Calculated properties

Sc5Rh2In4 [Pbam] by r²SCAN -> density 6.56 g/cm³, energy above the lowest-energy combination of other phases -4 meV atom⁻¹, E_coh 4.46 eV/atom, density of states at the Fermi energy 0.45 per eV per atom
Zn15Sn16CSb32 [P-4] by HSEsol -> density 5.76 g/cm³, energy above the lowest-energy combination of other phases 72 meV atom⁻¹
MgTeO3 [Pnma] by r²SCAN+U -> density 5.47 g/cm³, energy above the lowest-energy combination of other phases 62 meV atom⁻¹
K3NaH4 [Pm-3m] by r²SCAN -> density 1.45 g/cm³, energy above the lowest-energy combination of other phases 39 meV atom⁻¹, E_coh 1.87 eV/atom
TmOCl [R-3m] by vdW-DF3-opt2 -> density 6.65 g/cm³, energy above the lowest-energy combination of other phases -111 meV atom⁻¹
Sc3As2Te [I4/mmm] by r²SCAN -> density 5.15 g/cm³, energy above the lowest-energy combination of other phases 90 meV atom⁻¹, E_coh 4.83 eV/atom, density of states at the Fermi energy 0.32 per eV per atom
OsIrAl2 [Fm-3m] by r²SCAN -> density 13.54 g/cm³, energy above the lowest-energy combination of other phases 1 meV atom⁻¹, E_coh 6.38 eV/atom, density of states at the Fermi energy 0.40 per eV per atom
Ac6OsO12 [R-3] by r²SCAN -> density 8.66 g/cm³, energy above the lowest-energy combination of other phases 12 meV atom⁻¹, E_coh 6.47 eV/atom